Calculated properties

HfF4 surface with (100) orientation, ligand transfer F* + Ti(NMe2)4 → NMe2* + TiF(NMe2)3, which hands NMe2 to a top Hf atom (originally bonded to 6 F), 1.52 nm² supercell by r2SCAN+rVV10 -> QTAIM charge of the reacting Hf atom in the transition state 2.83 e, QTAIM charge of the reacting F atom in the transition state -0.77 e, QTAIM charge of the reacting Ti atom in the transition state 2.05 e, QTAIM charge of the reacting N atom in the transition state -1.27 e